Calculated properties

| Formula | Space group | Method | Remark | Result |
|---|---|---|---|---|
| ordered Cd<sub>2</sub>Sn<sub>0.5</sub>Si<sub>0.5</sub>O<sub>4</sub> | I-4 | PBEsol | doubtful | direction-averaged optical dielectric constant 4.393; orientationally averaged refractive index in the long-wavelength limit 2.096 |
| SrTeO4 | P2/c | PBEsol | - | ΔE<sub>f</sub> -1.80 eV atom⁻¹ |